DFT results

orthorhombic MgZn₂O₃(010) (Imm2, no. 44), 9.8-Å-thick slab by PBE → electron affinity (EA) 4.40 eV
Ti2CN (R-3m), (11-20) surface, 4.5 Å film by r2SCAN → specific surface energy 3.60 J m⁻²
Hf2CH (R-3m), (10-10) surface, 3.8 Å film by PBEsol → N(E) within ~0.2 eV of EF 0.878 states/eV per atom
AlSb (F-43m), (110) surface, 13.1 Å film by PBE (remark: doubtful: it includes the strain energy of another functional's geometry) → specific surface energy 0.58 J m⁻²
alpha-quartz SiO2 (P3121), (0001) surface, 9.2 Å film by PBEsol (remark: doubtful: it includes the strain energy of another functional's geometry) → specific surface energy 2.29 J m⁻² [experiment: SiO2 (quartz, P3121): mean surface energy 0.78 J/m² (powder)]
corundum-type Ti2O3 (R-3c), (0001) surface, 9.3 Å film by PBEsol → specific surface energy 1.85 J m⁻²
willemite-II Si₃N₄ (I4̄3d, no. 220) by B3LYP → theoretical maximum bandgap in the neighbourhood of the Fermi energy 6.000 eV, theoretical gap between the highest occupied and lowest unoccupied levels 6.000 eV [experiment: Si3N4 (amorphous): band gap 5.0 eV (approximate value)]
TiAl4 (C2/m), (100) surface, 7.2 Å film by r2SCAN+rVV10 → N(E) within ~0.2 eV of EF 0.665 states/eV per atom